1. Zn7Ga3 (P-1), neutral Zn vacancy (V_Zn) (site 3 of 4), 30-atom cell, Ga-rich growth conditions: PET-MAD-S 1.6 (machine-learned potential) ΔEf 0.14 eV
2. Y2VIr3 (R-3m), neutral Y-on-V antisite, 24-atom cell, from the pure elements: PBEsol ΔEf 1.00 eV
3. Al2PAs (R-3m), neutral As vacancy (V_As), 32-atom host supercell, chemical potentials taken from the elemental phases: r²SCAN+SOC (remark: doubtful: it includes the strain energy of another functional's geometry) ΔEf 1.04 eV
4. BaGeOsO6 (P312), neutral native Ge interstitial (Ge_i), 27-atom host supercell, chemical potentials taken from the elemental phases: MACE-MPA-0 (machine-learned potential) ΔEf -0.89 eV
5. Ca3TlN (Pm-3m), neutral Ca vacancy, 40-atom cell, from the pure elements: optB88-vdW (remark: doubtful: it includes the strain energy of another functional's geometry) ΔEf 2.81 eV
6. Cd3Zn4O7 (R3m), neutral Zn-on-Cd antisite (site 1 of 3), 42-atom cell, from the pure elements: SevenNet-0 (machine-learned potential) ΔEf -1.01 eV
7. AgF3 (Im-3), neutral interstitial O (O_i), 32-atom cell, F-rich growth conditions: r2SCAN ΔEf 1.55 eV
8. Y3Ag2Al (P-3m1), neutral Ag vacancy, 36-atom cell, from the pure elements: MS-B86bl (remark: doubtful: it includes the strain energy of another functional's geometry) ΔEf 1.28 eV
9. La4InTe3 (I4/mmm), neutral Te vacancy (V_Te) (site 1 of 2), 32-atom host supercell, chemical potentials taken from the elemental phases: r2SCAN ΔEf 4.68 eV
10. WMo5Ir4Pt2 (Pmm2), neutral antisite W on the Pt sublattice (W_Pt) (site 1 of 2), 48-atom host supercell, chemical potentials taken from the elemental phases: r²SCAN+D3(BJ) ΔEf 1.56 eV
11. Sr2MgAu4Ge3 (P-4m2), neutral Au vacancy (site 3 of 3), 30-atom cell, from the pure elements: r²SCAN+rVV10 ΔEf 1.54 eV
12. Rb2CaZn2S4 (C2/m), neutral S vacancy (V_S) (3-fold site), 36-atom host supercell, chemical potentials taken from the elemental phases: PET-OMat-S (machine-learned potential) ΔEf 3.08 eV